Calculated properties

We ran PET-OMAD-S (machine-learned potential) on a neutral N-on-C antisite (next to 6 Hf) in monoclinic Hf3Zr2C2N3 [Cm, monoclinic] (30-atom host supercell, chemical potentials taken from the elemental phases) and found that its formation energy is -1.72 eV.

We ran HISS on the (110) surface of RuPt8 [I4/mmm] (17.6 Å film) and found that its work function is 5.76 eV.

We ran r²SCAN+SOC on a Pd atom occupying a Pt lattice site (next to 1 Au and 11 Pt) in tetragonal Pt8Au [I4/mmm, tetragonal] (1-in-24 replacement) and found that its density of states within about 0.4 eV of the Fermi level is 1.283 states/eV per atom.

When a Ni atom occupying a Rh lattice site in hexagonal La7Rh3 [P63mc, hexagonal] (1-in-12 replacement) is calculated with PBEsol (remark: doubtful), the substitution energy is 0.91 eV.

When tetragonal SrZrPd2 (110) [P4/mmm, tetragonal] (thickness t = 4.8 Å) is calculated with HISS (remark: doubtful: it includes the strain energy of another functional's geometry), the surface energy is 0.84 J/m².

When monoclinic CaSc2Zn9 (100) [C2/m, monoclinic] (thickness t = 4.3 Å) is calculated with PBEsol, the surface energy is 1.31 J/m².

We ran vdW-DF-cx on the (110) surface of Ni2P2O7 [C2/m] (9.9 Å film) (remark: not the ground state) and found that its electron affinity is 5.89 eV.

We ran r2SCAN on the (110) surface of CoPtSi [F-43m] (5.8 Å film) (remark: doubtful: it includes the strain energy of another functional's geometry) and found that its surface energy is 1.80 J/m².

When Tl substituting for Si in a sheet of ScSiSe3 (1 in 8) is calculated with PBEsol, the net spin moment of the cell is 1 μB and the largest spin moment on one atom is 0.135 μB.

We ran SevenNet-l3i5 (machine-learned potential) on an Er atom occupying a Ti lattice site in orthorhombic perovskite barium titanate (1-in-8 replacement) and found that its substitution energy is 0.86 eV.

When the neutral Al vacancy (site 3 of 6) in rhombohedral GaAl6P6As [R3m, rhombohedral] (42-atom host supercell, chemical potentials taken from the elemental phases) is calculated with PBEsol (remark: doubtful), the formation energy is 4.99 eV.

When hexagonal La2Cu3Al (10-10) [P63/mmc, hexagonal] (thickness t = 14.4 Å) is calculated with HSE06, the calculated band gap is 0.00 eV.

We ran r2SCAN on Hg substituting for Ga (site 2 of 2) in Ga3BP4 [P-4m2] (1 in 12) (remark: doubtful) and found that its net spin moment of the cell is 0.290 μB and its largest spin moment on one atom is 0.037 μB.

When tetragonal LaRhSiN [P4/nmm, tetragonal] is calculated with PBEsol, the lowest optical phonon at the zone centre (negative if imaginary) is 100.2 cm⁻¹.

We ran r2SCAN on Ni5GaAs [P4/mmm] and found that its lattice constant a is 3.628 Å, its lattice constant c is 6.331 Å, its density is 8.731 g/cm³, its mean distance to the nearest neighbour is 2.372 Å and its mean distance from Ga to its 12 nearest neighbours is 2.520 Å.

When SrPS4 [P-1] is calculated with r2SCAN (remark: doubtful), the mean electron effective mass is 2.11 electron masses.

We ran HSE06 on Sb substituting for Te (site 6 of 7) in W2Mo2STe7 [P1] (1 in 14) (remark: doubtful) and found that its calculated widest gap near the Fermi level is 0.719 eV, its net spin moment of the cell is 0.500 μB and its largest spin moment on one atom is 0.122 μB.

We ran PBEsol on rhombohedral BaMgAuAg [R3m, rhombohedral] and found that its lowest optical phonon at the zone centre (negative if imaginary) is 64.56 cm⁻¹.

When Ag8Sn [I4/mmm] is calculated with SevenNet-l3i5 (machine-learned potential), the shear modulus (Hill average) is 14.19 GPa, the Young's modulus (Hill average) is 40.28 GPa, the elastic constant C11 is 103.9 GPa, the elastic constant C12 is 69.55 GPa, the elastic constant C13 is 75.09 GPa and the elastic constant C33 is 99.87 GPa.

When the (100) surface of Ba2CdSb2 [Cmc21] (7.3 Å film) is calculated with LDA (remark: doubtful: it includes the strain energy of another functional's geometry), the surface energy is 0.74 J/m².

We ran PBEsol on a neutral S interstitial in rhombohedral Mg2STe [R3m, rhombohedral] (64-atom host supercell, chemical potentials taken from the elemental phases) and found that its formation energy is 0.23 eV.

We ran r²SCAN+D3(BJ)-ATM+SOC on tetragonal Y2Sb (100) [I4/mmm, tetragonal] (thickness t = 6.6 Å) and found that its work function is 3.06 eV.

When Ni substituting for Co (next to 2 Cu and 6 Sn) in Co2AuCu3Sn6 [P312] (1 in 6) is calculated with WC (remark: doubtful: it includes the strain energy of another functional's geometry), the substitution energy is -0.35 eV.

We ran r2SCAN on Ag3VS3Se [R3m] and found that its lattice constant a is 8.634 Å, its lattice constant c is 10.10 Å, its density is 4.199 g/cm³, its mean distance to the nearest neighbour is 2.342 Å and its mean distance from Ag to its 4 nearest neighbours is 2.515 Å.